* P substituting for Ni at the metastable form of the coincidence interface of Si-terminated NiSi2(111) with N-terminated TiN(111), one solute atom per 0.88 nm², matched at 7:12 surface cells, rotated by 10.9°, TiN strained by -2.8% and -2.8%: r²SCAN (remark: not checked against measurements; an idealized interface, with no sites tried inside the TiN; the clean interface may be only metastable) solute binding energy at the most stable site relative to a substitutional site in bulk NiSi₂, negative if bound -2.85 eV
* Ti_Si substitution at the CSL Σ5 (310)[001] symmetric tilt boundary in CaF2-structured NiSi₂, substituting for Si 1.2 Å from the boundary plane, one solute atom per 0.92 nm²: r²SCAN (remark: not checked against measurements) solute segregation energy, referenced to a substitutional site in bulk NiSi₂ (negative values favour segregation) -0.32 eV